First-principles data

DFT-r2SCAN predicts that the recoil ejection of O from the surface of initially bare β-Si3N4(10-10), then modified (2 N replaced by 3 O: 0.8 per nm²) (kick along the outward normal to the O atom, which has 2 O-Si bonds to the surface and is outermost, 1.32 nm² cell at 0 K) has a ⟨d(O-Si)⟩ to the surface before the kick of 1.72 angstrom, a Bader charge on the kicked O atom before the kick of -1.57 e and a mean Bader charge ⟨q_Si⟩ of its bonding partners before the recoil of 3.06 e.